DFT results

Compound  Space group  Functional  c44 [GPa]  ν (Hill average)
TaNbN  P31m  PET-MAD-S 1.6 (machine-learned potential)  123.6  0.307